First-principles data

Crystal	Space group	Method	Shortest Ru–In bond length [Å]	Shortest Y–In bond length [Å]
Y2RuIn3	P63/mmc	DFT-r2SCAN	2.83	3.26